Computed values

When the (100) surface of In2AlAs2Sb (space group I-4m2) (10.8 Å film) is calculated with r2SCAN+SOC, the E_vac − E_CBM is 4.1 eV.